HSE06 gives AlIn4P4Sb (space group #44) a formation energy of -0.34 eV/atom.